germanium at the coincidence-lattice interface of molybdenum (110) with the (0001) face of β-phase Si3N4, areal solute density 1/1.05 nm⁻², commensurate 15:2 surface cells, θ = 19.5°, ε(Si3N4) = 3.6%, 1.5%
functional: PBEsol
remark: the same calculation in r2SCAN missed its lab check; an idealized interface, with no sites tried inside the Si3N4; the fracture surfaces are metastable
Rice-Wang change in the work of separation per solute atom (negative if embrittling) (solute on the Mo fracture surface): -0.96 eV

AlEt3 adsorbed on α-cristobalite SiO2(101) with 4.9 F per nm², coverage 0.61 per nm², intact
functional: r2SCAN+rVV10
remark: not checked against measurements; counts from the monomer, though the vapour can be largely dimers
adsorption energy (negative if bound): -0.69 eV

zinc-blende GaAs in F-43m, vacancy of Ga next to interstitial H, in its lowest form at each charge
functional: r²SCAN
remark: the spin is unsure
relaxation volume (charge 0): -6.1 Å³
slope of the formation energy with tensile biaxial strain in the (001) plane (charge 0): 32 meV/%
slope of the formation energy with tensile strain under uniaxial stress along [110] (charge 0, minimum over orientations): -1 meV/%
slope of the formation energy with tensile strain under uniaxial stress along [110] (charge 0, maximum over orientations): 32 meV/%

In-Ga-Zn oxide (amorphous, 2:1:3 metal atomic ratio), random O atom, without defects
functional: LAK with a full core hole on r2SCAN geometries
remark: such values missed their lab check; a learned potential made the glass
centroid of the O K-edge absorption (over 528 to 548 eV, with 1 eV broadening, calibrated to ZnO's measured peak, mean over 56 sites): 538.42 eV
centroid of the O K-edge absorption (over 528 to 548 eV, with 1 eV broadening, calibrated to ZnO's measured peak, lowest of 56 sites): 537.79 eV
centroid of the O K-edge absorption (over 528 to 548 eV, with 1 eV broadening, calibrated to ZnO's measured peak, highest of 56 sites): 539.09 eV
scatter (1σ) of the centroid of the O K-edge absorption (over 56 sites): 0.28 eV
centroid of the O K-edge absorption (over 528 to 548 eV, with 1 eV broadening, calibrated to ZnO's measured peak, mean over the 3 sites where it's bonded to 1 Ga and 2 Zn): 538.62 eV
centroid of the O K-edge absorption (over 528 to 548 eV, with 1 eV broadening, calibrated to ZnO's measured peak, mean over the 3 sites where it's bonded to 1 Ga and 3 Zn): 538.38 eV

V at the Σ3 (111)[1-10] symmetric tilt grain boundary of bcc Mo, A = 0.69 nm² per solute
functional: RPBE
remark: the same calculation in r2SCAN missed its lab check
segregation energy from a substitutional site in bulk Mo (negative if bound) (most stable site): 0.04 eV

beta-silicon nitride in P63/m, #176, vacancy–Ge defect pair (V_N–Ge_Si), lowest-energy configuration for each charge state
functional: HSE06
remark: its two charges lie on unlike sites or axes; not checked against measurements
transition level above valence band (0/-1): 2.96 eV
pressure coefficient of the transition level's height above the valence band (0/-1): -2 meV/GPa
pressure coefficient of the transition level's depth below the conduction band (0/-1): 16 meV/GPa

nickel monoaluminide in Pm-3m, #221, rhodium atoms randomly occupying nickel lattice sites, concentration 24% on the nickel sublattice, 11.8 per 100 sites overall
functional: PBEsol
typical distance from Rh to the nearest Rh: 2.91 Å
typical distance from Rh to the nearest Ni: 2.86 Å
typical distance from Rh to the nearest Al: 2.52 Å
typical distance from Ni to the nearest Ni: 2.87 Å
typical distance from Ni to the nearest Al: 2.47 Å
typical distance from Al to the nearest Al: 2.83 Å

α-alumina, vanadium dopant on an Al site, charge state +2, free-carrier scattering neglected, defect concentration 1 × 10²⁰ cm⁻³, T = 300 K, RTA
functional: HSE06 (partly with r2SCAN force constants) + T-matrix and Boltzmann transport
remark: the same calculation in r2SCAN missed its lab check on dopants that give free carriers; the defect's scattering is probably a little low
phonon frequency (below which 50% of the heat is carried): 4.1 THz
phonon mean free path (below which 50% of the heat is carried): 60 nm